compound & symmetry & functional & result \\
\hline
LaPd2In2 & I4/mmm & r2SCAN & avg. Bader vol. (La) 23.7 Å³; avg. Bader vol. (Pd) 23.9 Å³; avg. Bader vol. (In) 21.1 Å³ \\
HfVGe & #129 & r2SCAN & number of electrons in occupied 5d states per Hf atom 3.1; occupied Hf 5d band centre relative to EF -2.19 eV; number of electrons in occupied 3d states per V atom 4.0; occupied V 3d band centre relative to EF -1.65 eV; number of electrons in occupied 4s states per Ge atom 1.3; occupied Ge 4s band centre relative to EF -9.46 eV \\
C₁₆H₁₁NO & #2 & r²SCAN+rVV10 & minimum H–O interatomic distance 0.99 angstrom; minimum C–H interatomic distance 1.08 angstrom; C–C nearest-neighbor distance 1.21 angstrom; minimum C–N interatomic distance 1.32 angstrom; minimum C–O interatomic distance 1.43 angstrom \\
Ag3In & P63/mmc & r2SCAN & average interband contribution to Im(ε) in the 800–2500 nm range 22 \\
Pb₂In₂Si₂O₉ & #33 & r2SCAN & minimum Si–O interatomic distance 1.62 angstrom; minimum In–O interatomic distance 2.07 angstrom; minimum Pb–O interatomic distance 2.24 angstrom \\
K2PaMoO6 & I4/mmm & HSE06 & computed smallest direct band-gap energy Eg,dir 1.52 eV \\
Ag₃Zn₄Ga & #123 & r2SCAN & plasma frequency 8.49 eV; vF,rms 12.0 ×10⁵ m/s; electrical resistivity times electron MFP 9.02 ×10⁻¹⁶ Ω m²; min. plasma freq. 8.25 eV; largest intraband plasma frequency 8.61 eV; product of resistivity and electron mean free path along the most favourable axis 8.62 ×10⁻¹⁶ Ω m² \\
ScCo₄Cu & #216 & r2SCAN & magnetic moment per atom 0.99 μ_B/atom \\